Pt2TiTeSe5 (Cm, monoclinic)
functional: DFT-PBEsol
mass density: 8.317 g/cm³
average distance from each atom to its closest neighbor: 2.502 Å
a: 6.283 Å
b lattice parameter: 11.18 Å
c: 5.477 Å
conventional unit-cell parameter β: 94.09 °

Si7C (Pm, monoclinic), (100) biaxial strain, ε = +3%
functional: MACE-MPA-0 (machine-learned potential)
ΔE vs. the undeformed cell: 15.65 meV per atom
average of the two in-plane principal stresses (tension taken as positive): 4.591 GPa

HfTi2N2 (Immm, orthorhombic)
functional: PET-OMAD-S (machine-learned potential)
lowest ω_opt(Γ) (< 0 if imaginary): 161.2 cm⁻¹

SnB2VO6 (R-3, rhombohedral), under uniaxial strain of -2.4% in the [0001] direction, other dimensions fixed
functional: DFT-HSE06
average distance from each atom to its closest neighbor: 1.538 Å
smallest first-neighbour distance of vanadium: 1.917 Å
maximum first-shell V–neighbour separation r_max: 1.917 Å

Fe2Sn (P-3m1, trigonal)
functional: DFT-PBEsol
mass density: 9.324 g/cm³
average distance from each atom to its closest neighbor: 2.561 Å
a: 4.257 Å
c: 5.228 Å
⟨d⟩ from the Sn site to its 8 NNs: 2.605 Å

PbSiGe2 (Amm2, orthorhombic)
functional: DFT (LDA)
density of states N(E) averaged over approximately EF ± 0.2 eV: 0.089 states/eV per atom

NaSbV4O12 (P-1, triclinic), (001) biaxial strain, ε = +1%
functional: DFT-r2SCAN
CBM effective mass: 3.30 m0

Sr4MgTe5 (I4/mmm, tetragonal)
functional: DFT-HSE06
mass density: 4.735 g/cm³
average distance from each atom to its closest neighbor: 3.172 Å
a: 4.670 Å
c: 32.57 Å
⟨d⟩ from the Te site to its 6 NNs: 3.288 Å